Simulation summary

amorphous Si3N4 (4.3 NH2 and 4.3 NH per nm²) relative to amorphous SiO2 (4.1 OH per nm²), initial uptake of tricarbonyl(trimethylenemethane)ruthenium after the inhibitor butanal (100 Pa; a layer with a one-molecule gap in each cell wherever it stays), 10 Pa precursor partial pressure | transition-state theory on ωB97M-V//r2SCAN+rVV10 (no better than guessing on published processes) (remark: r2SCAN+rVV10 missed its lab check on sticking probabilities; first steps on ideal surfaces, not a film's selectivity; one patch of a glass that a learned potential made; the limits are for a further step that takes 1 s or no time; the reference surface relaxed to a lower form; the slab has a lower form; this approach missed its lab check on selectivity) | lower-bound estimate of the decadic logarithm of the uptake-rate ratio of Si3N4 to SiO2 at 150 °C: -6.0 | lower-bound estimate of the decadic logarithm of the uptake-rate ratio of Si3N4 to SiO2 at 250 °C: -5.3 | lower-bound estimate of the decadic logarithm of the uptake-rate ratio of Si3N4 to SiO2 at 350 °C: -5.0 | upper limit of the common logarithm of the ratio of the uptake rate on Si3N4 to that on SiO2 at 150 °C: -4.7 | upper limit of the common logarithm of the ratio of the uptake rate on Si3N4 to that on SiO2 at 250 °C: -2.6 | upper limit of the common logarithm of the ratio of the uptake rate on Si3N4 to that on SiO2 at 350 °C: 0.0